Simulation summary

| crystal | symmetry | method | result |
|---|---|---|---|
| Rb3KTl2F6 | C2/m | DFT-r2SCAN | nearest-neighbour bond length d(K–F) 2.71 Å; nearest-neighbour bond length d(Rb–F) 2.78 Å; nearest-neighbour bond length d(Tl–F) 2.78 Å |
| tetragonal Y5Al | P4/mmm, tetragonal | DFT-r2SCAN | Y 4d projected DOS at the Fermi level (states/eV per Y atom) 0.73; Al 3p projected DOS at the Fermi level (states/eV per Al atom) 0.32 |